With mBEEF, we obtain for tetragonal FeScC2 [P4/nmm, tetragonal] (remark: doubtful) a formation energy of -0.3 eV/atom.